Computed values

When Ba3In9Sn2 (Immm) is calculated with r2SCAN, the D(EF) is 0.42 per eV per atom.